non-crystalline In–Ga–Zn oxide with [In]:[Ga]:[Zn] = 2:1:1, H atom (neighbours Ga at 1.63 Å (which has 4 O), Zn at 1.91 Å (4 O); nearest O at 2.35 and 2.44 Å) at an O vacancy with one H 3.2 Å away (charge 0; as H on metal; the missing O was bonded to 2 Ga and 1 Zn; the metals nearest to the vacant site are Ga at 1.8 Å, In at 1.9 Å, Zn at 1.9 Å, Ga at 3.2 Å and Ga at 3.3 Å) by HSE06 on r²SCAN geometries (remark: not checked against measurements; a learned potential made the glass; this form is never the stable one in HSE06) => A_iso(¹H) 6.1 MHz, smallest-magnitude principal value of the ¹H hyperfine tensor 4.7 MHz, intermediate-magnitude principal value of the ¹H hyperfine tensor 5.3 MHz, principal hyperfine parameter A_ii of ¹H (largest in magnitude) 8.4 MHz
non-crystalline In–Ga–Zn oxide with [In]:[Ga]:[Zn] = 5:1:6, H atom (neighbours Zn at 1.58 Å (which has 3 O), In at 2.00 Å (4 O); nearest O at 2.45 and 2.76 Å) at an O vacancy holding one H (charge 0; as H on metal; the missing O was bonded to 2 In and 2 Zn; nearest metals In at 1.7 Å, In at 2.1 Å, Zn at 2.5 Å, Zn at 2.7 Å and Zn at 2.9 Å) by r2SCAN (remark: not checked against measurements; a learned potential made the glass; it may ionize in a larger cell; this form is never the stable one in HSE06) => A_iso(¹H) 69.8 MHz, smallest-magnitude principal value of the ¹H hyperfine tensor 65.7 MHz, intermediate-magnitude principal value of the ¹H hyperfine tensor 66.0 MHz, principal hyperfine parameter A_ii of ¹H (largest in magnitude) 77.8 MHz
a-In-Ga-O (cation ratio In:Ga = 1:1), H atom (neighbours Ga at 1.55 Å (which has 3 O), In at 1.95 Å (6 O); nearest O at 2.33 and 2.38 Å) at an O vacancy with one H 3.1 Å away (charge 0; as H on metal; the missing O was bonded to 1 In and 2 Ga; the metals nearest to the vacant site are Ga at 1.9 Å, Ga at 2.2 Å, In at 2.2 Å, Ga at 2.6 Å and Ga at 3.5 Å) by r2SCAN (remark: not checked against measurements; a learned potential made the glass; it may ionize in a larger cell; this form is never the stable one in HSE06) => A_iso(¹H) 8.9 MHz, smallest-magnitude principal value of the ¹H hyperfine tensor 7.1 MHz, intermediate-magnitude principal value of the ¹H hyperfine tensor 7.8 MHz, principal hyperfine parameter A_ii of ¹H (largest in magnitude) 11.8 MHz
amorphous In-Ga oxide (In:Ga = 1:2), H that isn't a hydroxyl's at an O vacancy holding one H (charge 0; with one electron trapped on metals) by LAK on r²SCAN geometries (remark: not checked against measurements; a learned potential made the glass; such forms are almost never the stable ones; some sites may ionize in a larger cell; some sites have a separate and much higher structure than the next lower charge's) => mean ¹H Fermi contact hyperfine coupling across 22 sites 46 MHz, lowest ¹H Fermi contact hyperfine coupling among 22 sites -7.0 MHz, ¹H Fermi contact hyperfine coupling (highest of 22 sites) 164 MHz, ¹H isotropic hyperfine coupling (A_iso) scatter (1σ, N = 22 sites) 52 MHz, a_iso(¹H), mean of 7 sites with 2 Ga bonded 16 MHz, a_iso(¹H), mean of 3 sites with 2 In bonded 77 MHz
non-crystalline In–Ga–Zn oxide with [In]:[Ga]:[Zn] = 1:2:1, H atom (neighbours Ga at 1.65 Å (which has 3 O), Zn at 1.76 Å (3 O); nearest O at 2.59 and 2.68 Å) at an O vacancy holding one H (charge 0; as H on metal; the missing O was bonded to 2 Ga and 1 Zn; nearest metals Zn at 1.7 Å, Ga at 1.9 Å, Ga at 1.9 Å, Ga at 3.1 Å and Zn at 3.3 Å) by HSE06 on r²SCAN geometries (remark: not checked against measurements; a learned potential made the glass; it may ionize in a larger cell; this form is never the stable one in HSE06) => A_iso(¹H) 127 MHz, smallest-magnitude principal value of the ¹H hyperfine tensor 117 MHz, intermediate-magnitude principal value of the ¹H hyperfine tensor 120 MHz, principal hyperfine parameter A_ii of ¹H (largest in magnitude) 144 MHz
amorphous InGaZnO4, H atom (neighbours Zn at 1.78 Å (which has 3 O), In at 1.92 Å (5 O); nearest O at 2.59 and 2.71 Å) at an O vacancy holding one H (charge 0; as H on metal; the missing O was bonded to 1 In, 1 Ga and 2 Zn; nearest metals Ga at 2.0 Å, Zn at 2.2 Å, In at 2.3 Å, Zn at 2.4 Å and In at 3.5 Å) by LAK on r²SCAN geometries (remark: not checked against measurements; a learned potential made the glass; it may ionize in a larger cell; this form is never the stable one in HSE06) => A_iso(¹H) 68.7 MHz, smallest-magnitude principal value of the ¹H hyperfine tensor 64.1 MHz, intermediate-magnitude principal value of the ¹H hyperfine tensor 64.9 MHz, principal hyperfine parameter A_ii of ¹H (largest in magnitude) 77.2 MHz